## bare Cu(111) substrate, ordered monolayer of the carboxylic acid C12H22O2 (R-COOH → RCOO* + ½ H2, R = undec-10-enyl), packing density 3.64 molecules/nm², 1 per supercell
BEEF-vdW on rev-vdW-DF2 geometries results
remark: not checked against measurements
reaction energy per molecule (from the uncoated surface and the gas, negative if favourable): -1.12 eV
work function of the uncoated surface: 4.99 eV